According to harmonic transition-state theory on RPBE//rev-vdW-DF2, the Al(CH3)2–H bond-breaking step AlH(CH3)2* → Al(CH3)2* + H* on Al-terminated Al3Ta(110) with 8.6 CH3 nm⁻² preadsorbed (surface cell area 1.4 nm²) (remark: the layer has a lower arrangement that the search missed; the layer rearranges into a higher form than its reference, and a lower one may exist) has a log10 of the reaction probability per collision from the gas (300 °C, if the layer doesn't block it) of -28.9. According to harmonic transition-state theory on RPBE//rev-vdW-DF2, the elementary step N2H4* → NH2NH* + H* on Ir(211) precovered with 1.6 cyclopentadienyl groups per nm² (surface cell area 1.82 nm²) (remark: any barrier to entering the layer is left out) has a log10 of the reaction probability per collision from the gas (300 °C, if the layer doesn't block it) of -2.9. According to harmonic transition-state theory on rev-vdW-DF2, the elementary step CH3OH* → CH2OH* + H* on Ru(10-15) precovered with 1.8 cyclopentadienyl groups per nm² (surface cell area 1.69 nm²) (remark: this method missed its lab check on clean surfaces' barriers; the barrier may be too high, as the path starts above the reactants' lowest state; any barrier to entering the layer is left out) has a log10 of the reaction probability per collision from the gas (300 °C, if the layer doesn't block it) of -2.2. According to harmonic transition-state theory on rev-vdW-DF2, Al(CH3)2Cl* → Al(CH3)Cl* + CH3* on Al/Ir-terminated IrAl(110) with 15.6 Ir/nm² preadsorbed (surface cell area 1.02 nm²) (remark: this method missed its lab check on clean surfaces' barriers; may be too fast, as any rise to the separated fragments isn't counted; further bonds break past the saddle) has a log10 of the reaction probability per collision from the gas (300 °C) of 0.0. At the harmonic transition-state theory on RPBE//rev-vdW-DF2 level, the reaction SiH4* → SiH3* + H* on Ni-terminated δ-Ni2Si(100) (axes b < a < c) precovered with 1.9 (EtCp) per nm² (surface cell area 1.57 nm²) (remark: any barrier to entering the layer is left out) shows a log10 of the reaction probability per collision from the gas (300 °C, if the layer doesn't block it) of -1.9. At the harmonic transition-state theory on rev-vdW-DF2 level, the reaction AlH(CH3)2* → AlH(CH3)* + CH3* on Al/Co-terminated CoAl(110) precovered with 6.6 CH3 per nm² (0.91 nm² cell) (remark: this method missed its lab check on clean surfaces' barriers; the saddle has no imaginary mode on a rigid slab; the layer rearranges into a higher form than its reference, and a lower one may exist) shows a log10 of the reaction probability per collision from the gas (300 °C, if the layer doesn't block it) of -1.3. According to harmonic transition-state theory on rev-vdW-DF2, the reaction SiH3CH3* → SiH2CH3* + H* on Si-terminated CoSi2(111) precovered with 1.8 PF3 per nm² (1.12 nm² cell) (remark: this method missed its lab check on clean surfaces' barriers; any barrier to entering the layer is left out) has a log10 of the reaction probability per collision from the gas (300 °C, if the layer doesn't block it) of -4.2. At the harmonic transition-state theory on RPBE//rev-vdW-DF2 level, the reaction SiH3N(CH3)2* → N(CH3)2* + SiH3* on Si-terminated IrSi(011) (axes b < a < c) precovered with 5.1 F per nm² (surface cell area 1.57 nm²) (remark: the surface itself rearranges; any barrier to entering the layer is left out; only an estimate, as no saddle converged; may be too fast, as any rise to the separated fragments isn't counted) shows a log10 of the reaction probability per collision from the gas (300 °C, if the layer doesn't block it) of -15.8.